With vdW-DF-cx, we obtain for Al3Ag3Zr2Sc (Amm2, #38) a density of states within about 0.2 eV of the Fermi level of 0.563 states/eV per atom.
Calculations on CuO (R3m) with LAK yield a density of states within about 0.2 eV of the Fermi level of 1.142 states/eV per atom.
With DFT (LDA), we obtain for W2Ge (P-31m) a density of states within about 0.2 eV of the Fermi level of 0.497 states/eV per atom.
Calculations on In4Sb (P-3m1, #164) with DFT (r2SCAN) yield a density of states within about 0.2 eV of the Fermi level of 0.489 states/eV per atom.